We ran r2SCAN on Y3Ni19B10 (space group C2/m) and found that its shear modulus is 87 GPa and its Young's modulus is 231 GPa. When Ca2MnF6 (space group P-3m1) is calculated with r2SCAN+U, the shear modulus is 40 GPa and the Young's modulus is 106 GPa. We ran r2SCAN on scheelite-type KRuO4 and found that its shear modulus is 12 GPa and its Young's modulus is 32 GPa. We ran r2SCAN on Sc2Ni3IrSi4 (space group P4mm) and found that its shear modulus is 55 GPa and its Young's modulus is 149 GPa. When FeCoPd6 (space group P4/mmm) is calculated with r2SCAN, the shear modulus is 64 GPa and the Young's modulus is 171 GPa. When Nd2AgSe (space group Cmcm) is calculated with r2SCAN+rVV10, the shear modulus is 27 GPa and the Young's modulus is 72 GPa. We ran r2SCAN on MnFeCo6 (space group Amm2) and found that its shear modulus is 107 GPa and its Young's modulus is 270 GPa. When Co21In2B6 (space group Fm-3m) is calculated with r2SCAN, the shear modulus is 72 GPa and the Young's modulus is 193 GPa. We ran r2SCAN+rVV10 on Ca2Cu2Zn15 (space group R-3m) and found that its shear modulus is 46 GPa and its Young's modulus is 118 GPa. When Ca3Sn2O7 (space group Cmc2_1) is calculated with r2SCAN+rVV10, the shear modulus is 71 GPa and the Young's modulus is 185 GPa. We ran r2SCAN on CrIr5 (space group C2/m) and found that its shear modulus is 213 GPa and its Young's modulus is 526 GPa. When Al7Ti8NbN16 (space group P-1) is calculated with r2SCAN, the shear modulus is 194 GPa and the Young's modulus is 474 GPa. We ran r2SCAN on Fe2Be3B (space group P63/mmc) and found that its shear modulus is 184 GPa and its Young's modulus is 412 GPa. When Pr3CuSi3 (space group Imm2) is calculated with PBEsol, the shear modulus is 44 GPa and the Young's modulus is 112 GPa. We ran r2SCAN+rVV10 on Ti4Zn3Al (space group Pmmm) and found that its shear modulus is 69 GPa and its Young's modulus is 174 GPa. When Sc3SiS2 (space group C2/m) is calculated with r2SCAN+rVV10, the shear modulus is 66 GPa and the Young's modulus is 161 GPa. When YAl2Ge2 (space group P-3m1) is calculated with r2SCAN, the shear modulus is 40 GPa and the Young's modulus is 102 GPa. When Sc10Ga3Sb3 (space group Pmm2) is calculated with r2SCAN, the shear modulus is 59 GPa and the Young's modulus is 142 GPa. When Sc2TiPt3 (space group Immm) is calculated with r2SCAN+rVV10, the shear modulus is 56 GPa and the Young's modulus is 149 GPa. We ran r2SCAN on Pd3Se2 (space group R32) and found that its shear modulus is 33 GPa and its Young's modulus is 89 GPa. We ran r2SCAN on Ca2Ni4Ge3P (space group P4mm) and found that its shear modulus is 52 GPa and its Young's modulus is 134 GPa. We ran PBEsol on SmGa2 (space group P6/mmm) and found that its shear modulus is 61 GPa and its Young's modulus is 147 GPa. We ran r2SCAN on TiPtGa (space group P6_3/mmc) and found that its shear modulus is 61 GPa and its Young's modulus is 162 GPa. We ran r2SCAN on cuspidine-type Gd4Ga2O9 and found that its shear modulus is 61 GPa and its Young's modulus is 155 GPa. We ran r2SCAN+rVV10 on Ba4Ti3O10 (space group Cmce) and found that its shear modulus is 54 GPa and its Young's modulus is 140 GPa. We ran r2SCAN on Mg3RhSn (space group Cmcm) and found that its shear modulus is 35 GPa and its Young's modulus is 90 GPa. We ran r2SCAN on CaPdBi (space group Pnma) and found that its shear modulus is 27 GPa and its Young's modulus is 70 GPa. When cubic spinel CuIn5S8 is calculated with r2SCAN+rVV10, the shear modulus is 29 GPa and the Young's modulus is 77 GPa. We ran r2SCAN on In2SbAs (space group P-4m2) and found that its shear modulus is 25 GPa and its Young's modulus is 64 GPa. We ran r2SCAN on Y2GeS (space group I41/amd) and found that its shear modulus is 55 GPa and its Young's modulus is 134 GPa. We ran r2SCAN on Sc3Zr2Sb3 (space group P63/mcm) and found that its shear modulus is 50 GPa and its Young's modulus is 128 GPa. When Ni7PdSi8 (space group P-1) is calculated with r2SCAN, the shear modulus is 87 GPa and the Young's modulus is 225 GPa.